Crystal; Symmetry; Case; Method; Remark; Result
hexagonal WC; P-6m2; unsupported (0001) film with a thickness of 1.28 nm, made, 9 atomic layers, W-terminated on both sides, ordered O adlayer of 6.8 atoms/nm² on the top surface, T = 300 K, transport along [11-20]; PBEsol + non-self-consistent spin-orbit coupling on rescaled r2SCAN geometries; not checked against measurements; "ballistic conductance per width (Fermi level shifted by -0.2 eV) 6.16 G₀/nm; ballistic conductance per width (Fermi level shifted by -0.1 eV) 6.20 G₀/nm; ballistic conductance per width (Fermi level shifted by +0.1 eV) 5.68 G₀/nm; ballistic conductance per width (Fermi level shifted by +0.2 eV) 5.92 G₀/nm"
In-Ga-Zn oxide (amorphous, 10:1:1 metal atomic ratio); -; "O atom (bonded to 3 In and 1 Ga; 3.95 Å from the defect) at interstitial H (charge +1; as a hydroxyl; nearest metals Zn at 2.5 Å, In at 2.8 Å, In at 2.9 Å, In at 3.0 Å and In at 3.0 Å)"; DFT-r2SCAN; "such values missed their lab check; a learned potential made the glass; the structure isn't a minimum in HSE06; includes a lasting rearrangement of the glass"; "quadrupole coupling C_Q of ¹⁷O -2.50 MHz; field-gradient asymmetry η 0.67"
Cu; Fm-3m; ordered alloy formed by replacing 1 out of every 16 Cu atoms with Si, neutral Im-3m Cu15Si cell, [110] uniaxial tensile loading, all other stresses relaxed to zero; DFT-PBEsol; -; "true tensile stress (at 8.1% tensile strain) 5.08 GPa; true tensile stress (at 8.8% tensile strain) 4.92 GPa; true tensile stress (at 10% tensile strain) 4.42 GPa"
In-Ga-Zn oxide (amorphous, 1:4:1 metal atomic ratio); -; "In atom (bonded to 5 O; 3.99 Å from the defect) at an O vacancy holding two H (charge +2; as one H on metal and a hydroxyl; the missing O was bonded to 2 Ga and 1 Zn; nearest metals Ga at 1.8 Å, Ga at 1.9 Å, Zn at 2.6 Å, Ga at 2.9 Å and Ga at 3.7 Å)"; HSE06 on r2SCAN geometries; "such values missed their lab check, which had only other elements; a learned potential made the glass"; quadrupole coupling C_Q of ¹¹⁵In -145 MHz
SiO2 on polar GaN surfaces; -; "N vacancy (charge +3; 1.3 Å into the GaN from the interface at the Ga face (0001) of GaN; nearest its centre are O at 0.2 Å, Ga at 1.8 Å and Ga at 2.0 Å) in a stack"; PBEsol on HSE06 geometries; "atoms' shifts narrowly missed their lab check; one small model of the interface; includes a wider rearrangement of the stack; atoms move off their sites"; "initial-state N 1s binding-energy shift caused by the defect (one atom 3.3 Å from the defect's centre, the lower in value of 2 sorts there) 0.87 eV; initial-state N 1s binding-energy shift caused by the defect (one atom 3.3 Å from the defect's centre, the higher in value of 2 sorts there) 1.21 eV; initial-state Ga 2p binding-energy shift caused by the defect (one atom 3.6 Å from the defect's centre) 1.52 eV"
ZnO; -; P(O); DFT-HSE06; -; "displacement of the P atom from the lattice site (charge +5) 1.80 Å; displacement of the P atom from the lattice site (charge +3) 2.30 Å"
Ge; -; As(Ge)–V(Ge), total magnetization (μB): 1 for q = 0, 0 for q = -1; DFT-HSE06; "the spin is unsure; depends on the cell's size; such values missed their lab check"; "relaxation energy (charge 0, from the geometry of charge -1) 0.08 eV; Huang Rhys factor (charge 0, from the geometry of charge -1) 7.3; effective phonon energy (charge 0, along the 0/-1 configuration coordinate) 11 meV; relaxation energy (charge -1, from the geometry of charge 0) 0.13 eV; Huang Rhys factor (charge -1, from the geometry of charge 0) 9.9; effective phonon energy (charge -1, along the 0/-1 configuration coordinate) 13 meV"
trigonal Ta2C; P-3m1; Ru(i); PBEsol on r2SCAN geometries; not checked against measurements; solution energy (against bulk Ru) 5.70 eV
fluorinated bixbyite In2O3(111) surface (3.4 bridging F/nm²); -; "O atom (in C5H7O2; bonded to C, and to In of the surface; one of 2 alike) of reacted acetylacetone (enol) (split into C5H7O2 (on In) and H (on O)), at a coverage of 0.56/nm²"; r2SCAN+rVV10; other products may be lower; "bond length O-C 1.28 Å; bond length O-In (to the surface) 2.21 Å; height above the adsorbate-free surface's top heavy atom 0.2 Å"
(101)-oriented alpha-cristobalite SiO2 with 4.9 Q3 Si-OH surface sites per nm²; -; "band of the bend of OH bonded to Si (mixed with the Si-O stretch of OH bonded to Si; motion of the slab's own bonds; the higher in wavenumber of 2 such; 4 modes per cell) at the reacting site before the step O-SiMe3* + BCl3 → O-BCl2* + SiMe3Cl (earlier: SiMe3(NMe2) binds at O-H and loses NMe2 as HNMe2), supercell cross-section 1.6 nm²"; DFT-PBEsol; not checked against measurements; infrared intensity (per cell, field normal to the surface) 47 km/mol
wet-etch step in which H3PO4 in water breaks the Si-O bond of the SiO2 cluster model Si(OH)F2-OSiH3; -; A-type (associative) path, +1 explicit H2O, 1 M etchant; PBE0-D3(BJ)/SMD//B3LYP-D4; this method missed its lab check; "Gibbs energy of the reactant complex relative to the separated reactants (25 °C) 14.8 kJ/mol; Gibbs energy of the first intermediate relative to the separated reactants (adduct, 25 °C) 24.7 kJ/mol; Gibbs energy of the second intermediate relative to the separated reactants (adduct, 25 °C) 53.7 kJ/mol; Gibbs energy of the third transition state relative to the separated reactants (Si-O breaks, 25 °C) 55.0 kJ/mol; Gibbs energy of the product complex relative to the separated reactants (25 °C) 27.7 kJ/mol"
cubic Mo3Al; Pm-3n; Ge(Mo), element-rich limits at μ_i = μ_i(pure element) or where a vacancy formation energy reaches zero, other compounds neglected; optB86b-vdW on r2SCAN geometries; not checked against measurements; "solution energy (Mo-rich, Ge from bulk Ge) 1.57 eV; solution energy (Al-rich, Ge from bulk Ge) 1.26 eV"
an O vacancy near the interface of Al2SiO5 on GaN(0001); -; 1.5 Å into the amorphous Al2SiO5 from interface 2, the N face, (000-1), of GaN against Al2SiO5, at a site bonded to 2 Al + 1 Si; TASK; "one site in one model; the defect moves or rebonds away from this site; its rebonding leaves an atom further out short of a bond; a lower structure may be missing; the same calculation in HSE06 missed its lab check"; transition level above valence band of GaN (+2/0) 2.88 eV
4-layer GaSe with AbbA CaaC AbbA BccB stacking; -; stacking order: bottom → top, anions: uppercase; HSE06 on r2SCAN+rVV10 geometries; not checked against measurements; "share of the conduction band minimum on layer 1 from the bottom 20 %; share of the conduction band minimum on layer 2 from the bottom 32 %; share of the conduction band minimum on layer 3 from the bottom 31 %; share of the conduction band minimum on layer 4 from the bottom 18 %"
stibnite Sb2S3; Pnma; Sn(Sb), Wyckoff 4c, CN = 5 (S), d_avg = 2.70 Å; DFT-HSE06; -; "distance from the Sn atom to its nearest neighbour, S (charge +1) 2.39 Å; displacement of the Sn atom from the lattice site (charge +1) 0.55 Å; distance from the Sn atom to its nearest neighbour, S (charge -1) 2.61 Å; displacement of the Sn atom from the lattice site (charge -1) 0.22 Å"
HfO2(001) (monoclinic, clean surface); -; ordered monolayer of the sulfonic acid C6H6O3S (R-SO3H → RSO3* + H*, R = phenyl, H* on a surface anion), grafting density 2.53 molecules/nm², 2 per simulation cell; BEEF-vdW on rev-vdW-DF2 geometries; "not checked against measurements; the surface may rebuild to a lower form; includes a rearrangement of the surface"; reaction energy per molecule (from the uncoated surface and the gas, negative if favourable) -2.52 eV